Computed values

We ran PBEsol on rescaled r2SCAN geometries on Cl bound to the Zr vacancy in ZrSi2 [Cmcm] (Cl next to 3 Zr and 7 Si, host Si displaced off the lattice sites) (remark: not checked against measurements) and found that its binding energy of interstitial Cl to the vacancy (positive if they attract, without zero-point energy) is 2.28 eV and its binding energy of interstitial Cl to the vacancy (positive if they attract, with zero-point energy from r2SCAN) is 2.29 eV.

When Cl bound to the Ti vacancy in Ti2CN [I4_1/amd] (Cl next to 5 Ti and 4 C and 5 N, host C displaced off the lattice sites) is calculated with RPBE on rescaled r2SCAN geometries (remark: not checked against measurements; the lowest interstitial has a host atom off its site, which may take a high barrier to reach; in the undisturbed crystal it would dissolve less, bind to vacancies much more strongly and perhaps move faster; the small cell strains the interstitial, raising its energy), the binding energy of interstitial Cl to the vacancy (positive if they attract, without zero-point energy) is 5.36 eV and the binding energy of interstitial Cl to the vacancy (positive if they attract, with zero-point energy from r2SCAN) is 5.37 eV.

When Cl bound to the Ti vacancy in Ti2AlC [P6_3/mmc] (Cl next to 3 Ti, one Al atom moved from its own site to a site of Ti) is calculated with r2SCAN+rVV10 on rescaled r2SCAN geometries (remark: not checked against measurements; the lone vacancy reconstructs, with one Al atom moved from its own site to a site of Ti), the binding energy of interstitial Cl to the vacancy (positive if they attract, without zero-point energy) is 3.72 eV and the binding energy of interstitial Cl to the vacancy (positive if they attract, with zero-point energy from r2SCAN) is 3.73 eV.

We ran PBEsol on rescaled r2SCAN geometries on Cl bound to the Mo vacancy in MoSi2 [I4/mmm] (Cl next to 5 Si) (remark: not checked against measurements) and found that its binding energy of interstitial Cl to the vacancy (positive if they attract, without zero-point energy) is 5.54 eV and its binding energy of interstitial Cl to the vacancy (positive if they attract, with zero-point energy from r2SCAN) is 5.55 eV.